Ca2Cu [C2/m] was studied in r2SCAN meta-GGA, where its worst-axis resistivity scaling figure of merit ρ0 × λ equals 25.0 ×10⁻¹⁶ Ω m².